PBEsol run on EuCo₄P₃ in P4/mmm, (001) biaxial strain, ε = -1% finished: electronic density of states near the Fermi level (within about 0.2 eV) = 0.560 states/eV per atom, near-EF spin polarization = 22.99 %, maximum spin magnetic moment on a single atom = 6.668 μB, strain energy = 2.355 meV/atom, mean in-plane stress σ∥ (positive = tensile) = -3.033 GPa
r2SCAN+SOC run on Y₃ScGeBiSe₂ in Pm finished: electronic density of states near the Fermi level (within about 0.2 eV) = 0.277 states/eV per atom
HSE06 run on BaSrMg₂In₆ in C222, (001) biaxial strain, ε∥ = -4.5%, ε⊥ = 0 finished: electronic density of states near the Fermi level (within about 0.2 eV) = 0.250 states/eV per atom, strain energy = 42.09 meV/atom, mean in-plane stress σ∥ (positive = tensile) = -5.832 GPa
HSE06 run on simple cubic elemental bismuth in Pm3̄m finished: electronic density of states near the Fermi level (within about 0.2 eV) = 0.476 states/eV per atom, mean Fermi velocity ⟨vF⟩ = 19.39 10⁵ m/s
AM05 run on MgLa3Ru in Pm-3m finished: electronic density of states near the Fermi level (within about 0.2 eV) = 0.924 states/eV per atom
HSE06 run on HfNb₂MoC₄ in C2/m, -1.5% strain applied along the [001] axis finished: electronic density of states near the Fermi level (within about 0.2 eV) = 0.313 states/eV per atom
HSEsol run on D03-ordered triiron aluminide, +1.5% strain applied along the [110] axis finished: electronic density of states near the Fermi level (within about 0.2 eV) = 0.355 states/eV per atom, near-EF spin polarization = -32.24 %, maximum spin magnetic moment on a single atom = 2.881 μB [observed: unstrained Fe3Al (Fm-3m): ordered moment 1.46 μB (for Fe, Fe II site, average)]
r²SCAN run on Ti₂MoGe₂Si₄ in C222 finished: electronic density of states near the Fermi level (within about 0.2 eV) = 0.283 states/eV per atom
LDA run on Sc₂PtPdGa₂ in P6̄m2, constrained to the Ti₂PtPdGa₂ lattice finished: electronic density of states near the Fermi level (within about 0.2 eV) = 0.580 states/eV per atom
HSEsol run on HfTiSi in P4/nmm finished: electronic density of states near the Fermi level (within about 0.2 eV) = 0.557 states/eV per atom
PBEsol run on CaMn₂C₂ in Fddd, AFM stacking of FM (010) layers finished: electronic density of states near the Fermi level (within about 0.2 eV) = 1.103 states/eV per atom, maximum spin magnetic moment on a single atom = 0.000 μB, energy relative to the FM-initialized state = 36.99 meV per Mn atom
r²SCAN run on Ce2Se2BrCl in P-4m2, +1% uniaxial strain along [001] finished: electronic density of states near the Fermi level (within about 0.2 eV) = 2.887 states/eV per atom, near-EF spin polarization = 99.84 %, maximum spin magnetic moment on a single atom = 0.946 μB, uniaxial stress σ (positive in tension) = 1.087 GPa
PBEsol+SOC run on CoNiCu6 in P4/mmm finished: electronic density of states near the Fermi level (within about 0.2 eV) = 0.896 states/eV per atom, maximum spin magnetic moment on a single atom = 1.424 μB, max. abs. orbital moment on a single atom = 0.140 μB
PBEsol run on BaIrPtO6 in P312 finished: electronic density of states near the Fermi level (within about 0.2 eV) = 0.713 states/eV per atom, near-EF spin polarization = 9.39 %, maximum spin magnetic moment on a single atom = 0.671 μB
optB88-vdW run on Ti₂WGe₂ in P4/mbm finished: electronic density of states near the Fermi level (within about 0.2 eV) = 0.419 states/eV per atom
SCAN run on Ti₃Pd₂PtGe₂Si in Amm2 finished: electronic density of states near the Fermi level (within about 0.2 eV) = 0.495 states/eV per atom
r²SCAN run on NbMoAl₆ in P4/mmm, -1.5% strain applied along the [001] axis finished: electronic density of states near the Fermi level (within about 0.2 eV) = 0.434 states/eV per atom, strain energy = 2.655 meV/atom, uniaxial stress σ (positive in tension) = -3.692 GPa
rVV10 run on TaTi2Se6 in C2/m finished: electronic density of states near the Fermi level (within about 0.2 eV) = 0.470 states/eV per atom
LDA run on Ti₂Ga in Cmcm, +3% [001]/[100] shear strain (remark: doubtful: the average over energy may be far from the value at the Fermi level itself, and can even change the other way) finished: electronic density of states near the Fermi level (within about 0.2 eV) = 1.047 states/eV per atom
LDA run on Mo₂TaSe₂Te₄ in P3m1 finished: electronic density of states near the Fermi level (within about 0.2 eV) = 0.485 states/eV per atom
LDA (VWN) run on ZrSb in P213 finished: electronic density of states near the Fermi level (within about 0.2 eV) = 0.420 states/eV per atom
TPSS run on Ti₂SnSe₆ in P3̄1m finished: electronic density of states near the Fermi level (within about 0.2 eV) = 0.317 states/eV per atom
PBEsol+SOC run on ScRuSn₅ in P4/mmm finished: electronic density of states near the Fermi level (within about 0.2 eV) = 0.532 states/eV per atom
SCAN run on Ti₇Mn₂ in C2/m finished: electronic density of states near the Fermi level (within about 0.2 eV) = 0.917 states/eV per atom